First-principles data

## TiTa8 (space group I4/mmm, tetragonal)
r²SCAN+rVV10 results
remark: the magnetic order is undecided
total magnetic moment per atom: 0.00 Bohr magnetons per atom

## Pt2MnAl (space group I4/mmm)
r²SCAN results
total magnetic moment per atom: 1.09 Bohr magnetons per atom